compound & symmetry & case & theory & V_Ni formation energy (RPA-corrected) [eV] \\
\hline
NiO (nickel oxide) & Fm$\bar{3}$m & neutral Ni monovacancy & r²SCAN+U with the RPA's correction & 3.31 \\